Computed values

When an O atom (bonded to 1 Ga and 2 Zn; to 1 In, 1 Ga and 2 Zn without the defect; 2.76 Å from the defect) at interstitial H (charge -1; as a hydroxyl; nearest metals Zn at 2.3 Å, Ga at 2.5 Å, Zn at 2.8 Å, Ga at 2.9 Å and Ga at 3.2 Å) in amorphous InGaZnO4 is calculated with HSE06 on r2SCAN geometries (remark: such values missed their lab check; a learned potential made the glass; it may ionize in a larger cell; metals trap two of the electrons, and in HSE06 such forms are almost never as stable as charge +1; includes a lasting rearrangement of the glass; the sign means little, as η is near 1), the quadrupole coupling C_Q of ¹⁷O is 5.75 MHz.